- amorphous mixed oxide of indium, gallium and zinc in the atomic proportions 10:1:1, O atom (bonded to 2 In and 1 Ga; 1.75 Å from the defect) at interstitial H (charge +1; as a hydroxyl; nearest metals Ga at 2.4 Å, In at 2.6 Å, In at 2.9 Å, In at 3.1 Å and In at 3.3 Å): LAK on r2SCAN geometries (remark: such values missed their lab check; a learned potential made the glass; includes a lasting rearrangement of the glass; the sign means little, as η is near 1) quadrupole coupling C_Q of ¹⁷O -2.90 MHz
- a-In$_{2}$O$_{3}$, O atom (bonded to 3 In at 2.03 to 2.11 Å), quenched sample no. 4, free of defects: r2SCAN meta-GGA (remark: such values missed their lab check; a learned potential made the glass) quadrupole coupling C_Q of ¹⁷O 2.95 MHz, field-gradient asymmetry η 0.78
- low-density amorphous InGaZnO$_{4}$ (5.53 g/cm³), O atom (bonded to 1 In, 1 Ga and 1 Zn; 2.93 Å from the defect) at an O vacancy holding one H (charge -1; as H on metal; the missing O was bonded to 3 In and 1 Ga; nearest metals Zn at 1.4 Å, In at 1.8 Å, In at 2.3 Å, Ga at 3.0 Å and Ga at 3.5 Å): HSE06 on r2SCAN geometries (remark: such values missed their lab check; a learned potential made the glass; metals trap two of the electrons, and in HSE06 such forms are almost never as stable as charge +1; includes a lasting rearrangement of the glass) quadrupole coupling C_Q of ¹⁷O 4.77 MHz
- amorphous mixed oxide of indium, gallium and zinc in the atomic proportions 3:1:1, O atom (bonded to 3 In and 1 Zn at 2.02 to 2.28 Å), quenched sample no. 3, free of defects: r2SCAN meta-GGA (remark: such values missed their lab check; a learned potential made the glass) quadrupole coupling C_Q of ¹⁷O -2.11 MHz, field-gradient asymmetry η 0.14
- amorphous mixed oxide of indium, gallium and zinc in the atomic proportions 2:1:1, O atom (neighbours Ga at 1.83 Å (which has 4 O), Zn at 1.94 Å (4 O), In at 2.10 Å (5 O); 3.05 Å from the defect) at an O vacancy (charge +2; the missing O was bonded to 1 In, 2 Ga and 1 Zn; nearest metals Ga at 2.1 Å, Ga at 2.2 Å, In at 2.7 Å, Ga at 3.0 Å and Zn at 3.1 Å): HSE06 on r2SCAN geometries (remark: such values missed their lab check; a learned potential made the glass; includes a lasting rearrangement of the glass; the sign means little, as η is near 1) quadrupole coupling C_Q of ¹⁷O 4.15 MHz, field-gradient asymmetry η 0.96
- amorphous In-Ga-Zn oxide (In:Ga:Zn = 2:3:1), O atom (bonded to 1 In and 2 Ga; 3.75 Å from the defect) at interstitial H (charge -1; as H on metal; nearest metals Zn at 1.6 Å, Ga at 1.9 Å, Zn at 2.3 Å, Ga at 2.8 Å and Ga at 3.0 Å): LAK on r2SCAN geometries (remark: such values missed their lab check; a learned potential made the glass; usually not the lowest form at this charge) quadrupole coupling C_Q of ¹⁷O 5.86 MHz
- amorphous In-Zn mixed oxide with a molar In-to-Zn ratio of 1:3, O atom (neighbours Zn at 1.92 Å (which has 3 O), Zn at 2.05 Å (4 O), Zn at 2.06 Å (4 O), In at 2.18 Å (5 O); 2.78 Å from the defect) at an O vacancy (charge +2; the missing O was bonded to 4 Zn; nearest metals Zn at 2.4 Å, Zn at 2.5 Å, Zn at 2.5 Å, Zn at 2.6 Å and Zn at 2.8 Å): HSE06 on r2SCAN geometries (remark: such values missed their lab check; a learned potential made the glass) quadrupole coupling C_Q of ¹⁷O -2.33 MHz, field-gradient asymmetry η 0.29
- amorphous mixed oxide of indium, gallium and zinc in the atomic proportions 1:4:1, O atom (bonded to 3 Ga; to 1 In and 3 Ga without the defect; 2.81 Å from the defect) at an O vacancy holding one H (charge -1; as H on metal; the missing O was bonded to 1 In and 2 Ga; nearest metals Ga at 1.7 Å, In at 1.8 Å, Ga at 2.3 Å, Ga at 3.2 Å and Ga at 3.3 Å): HSE06 on r2SCAN geometries (remark: such values missed their lab check; a learned potential made the glass; metals trap two of the electrons, and in HSE06 such forms are almost never as stable as charge +1; the sign means little, as η is near 1) quadrupole coupling C_Q of ¹⁷O -3.01 MHz
- amorphous mixed oxide of indium, gallium and zinc in the atomic proportions 3:1:2, O atom (bonded to 1 In and 3 Zn; 3.48 Å from the defect) at an O vacancy holding one H (charge -1; as H on metal; the missing O was bonded to 3 In and 1 Zn; nearest metals In at 1.7 Å, In at 2.1 Å, In at 2.5 Å, In at 2.7 Å and Zn at 3.7 Å): HSE06 on r2SCAN geometries (remark: such values missed their lab check; a learned potential made the glass; it may ionize in a larger cell; metals trap two of the electrons, and in HSE06 such forms are almost never as stable as charge +1) quadrupole coupling C_Q of ¹⁷O 2.50 MHz
- amorphous Ga-Zn mixed oxide with a molar Ga-to-Zn ratio of 1:2, O atom (bonded to 2 Ga and 1 Zn; 2.01 Å from the defect) at interstitial H (charge +1; as a hydroxyl; nearest metals Zn at 2.5 Å, Zn at 2.7 Å, Zn at 2.8 Å, Ga at 2.8 Å and Ga at 3.1 Å): HSE06 on r2SCAN geometries (remark: such values missed their lab check; a learned potential made the glass; includes a lasting rearrangement of the glass) quadrupole coupling C_Q of ¹⁷O 4.08 MHz
- amorphous mixed oxide of indium, gallium and zinc in the atomic proportions 1:3:2, O atom (bonded to 1 In and 2 Ga; 3.91 Å from the defect) at interstitial H (charge +1; as a hydroxyl; nearest metals Zn at 2.2 Å, Zn at 2.4 Å, Ga at 2.4 Å, Zn at 2.5 Å and Zn at 2.5 Å): r2SCAN meta-GGA (remark: such values missed their lab check; a learned potential made the glass) quadrupole coupling C_Q of ¹⁷O 5.17 MHz, field-gradient asymmetry η 0.55
- amorphous Ga-Zn mixed oxide with a molar Ga-to-Zn ratio of 1:1, O atom (bonded to 2 Ga and 2 Zn; 3.96 Å from the defect) at interstitial H (charge -1; as a hydroxyl; nearest metals Ga at 2.5 Å, Ga at 2.5 Å, Zn at 2.5 Å, Zn at 2.6 Å and Zn at 2.8 Å): HSE06 on r2SCAN geometries (remark: such values missed their lab check; a learned potential made the glass; metals trap two of the electrons, and in HSE06 such forms are almost never as stable as charge +1) quadrupole coupling C_Q of ¹⁷O 2.25 MHz
- amorphous In-Zn mixed oxide with a molar In-to-Zn ratio of 5:1, O atom (bonded to 3 In; 3.65 Å from the defect) at interstitial H (charge -1; as H on metal; nearest metals In at 1.9 Å, In at 2.0 Å, In at 2.7 Å, In at 2.9 Å and In at 3.4 Å): r2SCAN meta-GGA (remark: such values missed their lab check; a learned potential made the glass; usually not the lowest form at this charge; includes a lasting rearrangement of the glass) quadrupole coupling C_Q of ¹⁷O 3.75 MHz, field-gradient asymmetry η 0.86
- amorphous In-Ga oxide (In:Ga = 2:1), O atom (bonded to 2 In and 1 Ga; 3.44 Å from the defect) at interstitial H (charge +1; as a hydroxyl; nearest metals Ga at 2.4 Å, In at 2.4 Å, Ga at 2.6 Å, Ga at 2.6 Å and In at 2.8 Å): HSE06 on r2SCAN geometries (remark: such values missed their lab check; a learned potential made the glass; includes a lasting rearrangement of the glass) quadrupole coupling C_Q of ¹⁷O 4.06 MHz
- amorphous In-Ga mixed oxide with a molar In-to-Ga ratio of 1:1, O atom (bonded to 3 In; 3.87 Å from the defect) at interstitial H (charge -1; as a hydroxyl; nearest metals Ga at 2.4 Å, In at 2.6 Å, In at 2.7 Å, Ga at 2.8 Å and Ga at 2.9 Å): HSE06 on r2SCAN geometries (remark: such values missed their lab check; a learned potential made the glass; the structure isn't a minimum in HSE06; metals trap two of the electrons, and in HSE06 such forms are almost never as stable as charge +1; includes a lasting rearrangement of the glass; the sign means little, as η is near 1) quadrupole coupling C_Q of ¹⁷O -5.11 MHz
- amorphous In-Ga-Zn oxide (In:Ga:Zn = 1:1:2), O atom (bonded to 2 In and 2 Zn at 1.96 to 2.28 Å), defect-free, quenched sample 5: HSE06 on r2SCAN geometries (remark: such values missed their lab check; a learned potential made the glass) quadrupole coupling C_Q of ¹⁷O -1.99 MHz
- amorphous In-Ga-Zn oxide (In:Ga:Zn = 2:2:1), O atom (bonded to 1 In, 2 Ga and 1 Zn; 3.06 Å from the defect) at interstitial H (charge -1; as a hydroxyl; nearest metals Zn at 2.3 Å, Zn at 2.4 Å, Ga at 2.7 Å, Zn at 2.7 Å and Ga at 2.7 Å): HSE06 on r2SCAN geometries (remark: such values missed their lab check; a learned potential made the glass; the structure isn't a minimum in HSE06; metals trap two of the electrons, and in HSE06 such forms are almost never as stable as charge +1) quadrupole coupling C_Q of ¹⁷O 2.86 MHz
- amorphous mixed oxide of indium, gallium and zinc in the atomic proportions 1:2:1, O atom (bonded to 1 Ga and 2 Zn; 2.99 Å from the defect) at interstitial H (charge -1; as a hydroxyl; nearest metals Ga at 2.5 Å, Ga at 2.6 Å, Ga at 2.9 Å, Ga at 3.0 Å and Zn at 3.2 Å): r2SCAN meta-GGA (remark: such values missed their lab check; a learned potential made the glass; metals trap two of the electrons, and in HSE06 such forms are almost never as stable as charge +1) quadrupole coupling C_Q of ¹⁷O 5.59 MHz, field-gradient asymmetry η 0.40
- amorphous In-Ga-Zn oxide (In:Ga:Zn = 1:1:4), O atom (bonded to 1 In, 1 Ga and 2 Zn; 2.90 Å from the defect) at interstitial H (charge +1; as a hydroxyl; nearest metals Zn at 2.3 Å, Ga at 2.5 Å, Zn at 2.5 Å, In at 2.6 Å and Zn at 2.9 Å): HSE06 on r2SCAN geometries (remark: such values missed their lab check; a learned potential made the glass; includes a lasting rearrangement of the glass) quadrupole coupling C_Q of ¹⁷O -3.26 MHz
- amorphous In-Ga mixed oxide with a molar In-to-Ga ratio of 1:5, O atom (bonded to 2 In and 2 Ga; 3.11 Å from the defect) at an O vacancy holding two H (charge 0; as two H on metals; the missing O was bonded to 1 In and 3 Ga; nearest metals Ga at 2.1 Å, Ga at 2.1 Å, In at 2.3 Å, Ga at 2.8 Å and In at 3.5 Å): HSE06 on r2SCAN geometries (remark: such values missed their lab check; a learned potential made the glass) quadrupole coupling C_Q of ¹⁷O 4.16 MHz
- amorphous mixed oxide of indium, gallium and zinc in the atomic proportions 4:2:3, O atom (bonded to 1 In and 2 Ga; 2.92 Å from the defect) at interstitial H (charge +1; as a hydroxyl; nearest metals Zn at 2.5 Å, In at 2.6 Å, Ga at 2.6 Å, In at 3.3 Å and Ga at 3.4 Å): r2SCAN meta-GGA (remark: such values missed their lab check; a learned potential made the glass; includes a lasting rearrangement of the glass) quadrupole coupling C_Q of ¹⁷O 4.96 MHz, field-gradient asymmetry η 0.22
- amorphous mixed oxide of indium, gallium and zinc in the atomic proportions 1:3:6, O atom (of a hydroxyl; neighbours Zn at 2.08 Å (which has 5 O), Zn at 2.15 Å (5 O), In at 2.32 Å (6 O); H at 0.966 Å; 0.97 Å from the defect) at interstitial H (charge +1; as a hydroxyl; nearest metals Zn at 2.5 Å, Zn at 2.5 Å, Zn at 2.5 Å, In at 2.6 Å and Zn at 3.1 Å): HSE06 on r2SCAN geometries (remark: such values missed their lab check; a learned potential made the glass) quadrupole coupling C_Q of ¹⁷O -5.89 MHz, field-gradient asymmetry η 0.61
- amorphous mixed oxide of indium, gallium and zinc in the atomic proportions 4:1:1, O atom (bonded to 2 Ga and 1 Zn; 2.85 Å from the defect) at an O vacancy (charge 0; the missing O was bonded to 2 In and 2 Ga; nearest metals Ga at 1.5 Å, Ga at 1.7 Å, In at 2.3 Å, In at 2.4 Å and Ga at 3.4 Å): HSE06 on r2SCAN geometries (remark: such values missed their lab check; a learned potential made the glass; the structure isn't a minimum in HSE06) quadrupole coupling C_Q of ¹⁷O 4.12 MHz
- amorphous mixed oxide of indium, gallium and zinc in the atomic proportions 3:2:1, O atom (bonded to 2 In and 2 Ga; 2.66 Å from the defect) at interstitial H (charge -1; as H on metal; nearest metals Ga at 1.8 Å, In at 2.0 Å, Zn at 2.4 Å, In at 2.5 Å and Ga at 2.8 Å): LAK on r2SCAN geometries (remark: such values missed their lab check; a learned potential made the glass; usually not the lowest form at this charge; includes a lasting rearrangement of the glass; the sign means little, as η is near 1) quadrupole coupling C_Q of ¹⁷O 2.19 MHz
- a-Ga$_{2}$O$_{3}$, O atom (bonded to 3 Ga; 3.90 Å from the defect) at interstitial H (charge -1; as a hydroxyl; nearest metals Ga at 2.4 Å, Ga at 2.4 Å, Ga at 2.8 Å, Ga at 3.2 Å and Ga at 3.4 Å): HSE06 on r2SCAN geometries (remark: such values missed their lab check; a learned potential made the glass; metals trap two of the electrons, and in HSE06 such forms are almost never as stable as charge +1; includes a lasting rearrangement of the glass) quadrupole coupling C_Q of ¹⁷O 5.16 MHz
- amorphous mixed oxide of indium, gallium and zinc in the atomic proportions 2:1:2, O atom (bonded to 1 In, 1 Ga and 1 Zn; 3.32 Å from the defect) at interstitial H (charge -1; as a hydroxyl; nearest metals Ga at 2.5 Å, Ga at 2.6 Å, Zn at 2.7 Å, Zn at 2.7 Å and Zn at 3.0 Å): r2SCAN meta-GGA (remark: such values missed their lab check; a learned potential made the glass; it may ionize in a larger cell; metals trap two of the electrons, and in HSE06 such forms are almost never as stable as charge +1; includes a lasting rearrangement of the glass) quadrupole coupling C_Q of ¹⁷O 5.88 MHz, field-gradient asymmetry η 0.26
- amorphous Ga-Zn oxide (Ga:Zn = 5:1), O atom (bonded to 2 Ga and 1 Zn; 3.19 Å from the defect) at interstitial H (charge -1; as a hydroxyl; nearest metals Ga at 2.3 Å, Zn at 2.4 Å, Ga at 2.5 Å, Ga at 2.6 Å and Ga at 2.7 Å): LAK on r2SCAN geometries (remark: such values missed their lab check; a learned potential made the glass; metals trap two of the electrons, and in HSE06 such forms are almost never as stable as charge +1; includes a lasting rearrangement of the glass) quadrupole coupling C_Q of ¹⁷O 3.99 MHz